Calculated properties

Calculations on the N–vacancy complex (N(Ge)–V(Ge)) in germanium (Ge) (global-minimum configuration found for each charge state) with DD-r2SCAN (remark: the spin is unsure) yield a transition level above valence band (-1/-2) of 0.41 eV, a pressure coefficient of the transition level's height above the valence band (-1/-2) of -3 meV/GPa and a pressure coefficient of the transition level's depth below the conduction band (-1/-2) of 52 meV/GPa. Calculations on substitutional Au (Au(C)) in cubic diamond (carbon) (total magnetic moment 2 μB for q = -1 and 1 μB for q = -2) with r²SCAN (remark: this method missed its lab check) yield a transition level above valence band (-1/-2) of 4.12 eV and a transition level below conduction band (-1/-2) of 0.24 eV. With HSE06, we obtain for Cu replacing B in cubic boron nitride (M<sub>tot</sub> = 1 μ_B at q = -1, M<sub>tot</sub> = 0 μ_B at q = -2) a transition level above valence band (-1/-2) of 3.76 eV and a transition level below conduction band (-1/-2) of 2.03 eV. Calculations on a substitutional Sb impurity at the Ga site (Sb(Ga)) in gallium(III) arsenide (GaAs) (total magnetic moment 0 μB for q = +2 and 1 μB for q = +1) with DD-r2SCAN yield a transition level above valence band (+2/+1) of 0.71 eV and a transition level below conduction band (+2/+1) of 0.64 eV.